First-principles data

DFT (r2SCAN) run on Ta3W2Ir (P4/mmm), 193Ir Mössbauer spectrum finished: isomer shift against Ir metal (Ir) = 1.37 mm/s
r²SCAN+rVV10 run on La4IrTe3 (Cmmm, no. 65), 193Ir Mössbauer parameters finished: isomer shift against Ir metal (Ir) = 3.32 mm/s
DFT (r2SCAN) run on TiMnCo2Ir2In2 (P-4m2, no. 115), 193Ir Mössbauer parameters finished: isomer shift against Ir metal (Ir) = 0.18 mm/s
DFT (r2SCAN) run on Cs4IrO4 (C2/m, no. 12), 193Ir Mössbauer parameters finished: isomer shift against Ir metal (Ir) = 1.72 mm/s
DFT (r2SCAN) run on Mg8Ir2Ga (C2/m, no. 12), 193Ir Mössbauer parameters finished: isomer shift against Ir metal (Ir) = 0.52 mm/s
DFT (r2SCAN) run on V3Ir2Pt (P4/mmm, no. 123), 193Ir Mössbauer parameters finished: isomer shift against Ir metal (Ir) = 1.40 mm/s
DFT (r2SCAN) run on Ta3V8Ir (R3m, no. 160), 193Ir Mössbauer parameters finished: isomer shift against Ir metal (Ir) = 0.69 mm/s
DFT (r2SCAN) run on SrIr3Ge2 (P6/mmm, no. 191), 193Ir Mössbauer parameters finished: isomer shift against Ir metal (Ir) = -0.63 mm/s
DFT (r2SCAN) run on PaIrS4 (Cccm, no. 66), 193Ir Mössbauer parameters finished: isomer shift against Ir metal (Ir) = -1.03 mm/s
DFT (r2SCAN) run on SrIrAl3 (Imma, no. 74), 193Ir Mössbauer parameters finished: isomer shift against Ir metal (Ir) = 0.72 mm/s
DFT (r2SCAN) run on V3Rh2Ir (Ima2, no. 46), 193Ir Mössbauer parameters finished: isomer shift against Ir metal (Ir) = 1.41 mm/s
DFT (r2SCAN) run on Rh3IrAl4 (Pmmm), 193Ir Mössbauer spectrum finished: isomer shift against Ir metal (Ir) = -0.45 mm/s
DFT (r2SCAN) run on IrMoO6 (P21/c), 193Ir Mössbauer spectrum finished: isomer shift against Ir metal (Ir) = 0.89 mm/s
r²SCAN+rVV10 run on Er7IrI12 (R-3, no. 148), 193Ir Mössbauer parameters finished: isomer shift against Ir metal (Ir) = 3.39 mm/s
DFT (r2SCAN) run on TiIr2Al8 (Immm), 193Ir Mössbauer spectrum finished: isomer shift against Ir metal (Ir) = 0.50 mm/s
DFT (r2SCAN) run on Rb2NaIrH6 (Fm-3m, no. 225), 193Ir Mössbauer parameters finished: isomer shift against Ir metal (Ir) = -0.02 mm/s, quadrupole splitting (Ir) = 0.00 mm/s
DFT (r2SCAN) run on Zr2IrGe2 (C2/m, no. 12), 193Ir Mössbauer parameters finished: isomer shift against Ir metal (Ir) = 0.69 mm/s
DFT (r2SCAN) run on NaEuIrH6 (F-43m, no. 216), 193Ir Mössbauer parameters finished: isomer shift against Ir metal (Ir) = 0.47 mm/s, quadrupole splitting (Ir) = 0.00 mm/s
DFT (r2SCAN) run on Mg3Ir (P63/mmc), 193Ir Mössbauer spectrum finished: isomer shift against Ir metal (Ir) = 1.05 mm/s
DFT (r2SCAN) run on RuIrPd2 (R3m, no. 160), 193Ir Mössbauer parameters finished: isomer shift against Ir metal (Ir) = 0.44 mm/s
DFT (r2SCAN) run on Zr3Ni2IrAl3 (P-62m, no. 189), 193Ir Mössbauer parameters finished: isomer shift against Ir metal (Ir) = 1.58 mm/s
DFT (r2SCAN) run on SrIrGe (P63/mmc, no. 194), 193Ir Mössbauer parameters finished: isomer shift against Ir metal (Ir) = 0.98 mm/s
DFT (r2SCAN) run on Ir2FeAl (P4/mmm, no. 123), 193Ir Mössbauer parameters finished: isomer shift against Ir metal (Ir) = -0.32 mm/s
DFT (r2SCAN) run on Y3RhIr2ZnIn2 (Amm2, no. 38), 193Ir Mössbauer parameters finished: isomer shift against Ir metal (Ir) = 1.63 mm/s
DFT (r2SCAN) run on IrPdGe2 (P21/m, no. 11), 193Ir Mössbauer parameters finished: isomer shift against Ir metal (Ir) = -0.50 mm/s
DFT (r2SCAN) run on VRhIrGa (I-4m2), 193Ir Mössbauer spectrum finished: isomer shift against Ir metal (Ir) = 0.30 mm/s
DFT (r2SCAN) run on IrPdAl4 (C2/m, no. 12), 193Ir Mössbauer parameters finished: isomer shift against Ir metal (Ir) = -0.37 mm/s
DFT (r2SCAN) run on Zr2NiIr (Amm2, no. 38), 193Ir Mössbauer parameters finished: isomer shift against Ir metal (Ir) = 2.34 mm/s
DFT (r2SCAN) run on Ba2Ir2Ga (C2/c, no. 15), 193Ir Mössbauer parameters finished: isomer shift against Ir metal (Ir) = 1.41 mm/s
DFT (r2SCAN) run on HfTiCoIr (F-43m), 193Ir Mössbauer spectrum finished: isomer shift against Ir metal (Ir) = 2.11 mm/s, quadrupole splitting (Ir) = 0.00 mm/s
DFT (r2SCAN) run on Ni2IrZn6 (P-3m1, no. 164), 193Ir Mössbauer parameters finished: isomer shift against Ir metal (Ir) = -0.54 mm/s
DFT (r2SCAN) run on Ti3VIr2 (P-3m1, no. 164), 193Ir Mössbauer parameters finished: isomer shift against Ir metal (Ir) = 1.72 mm/s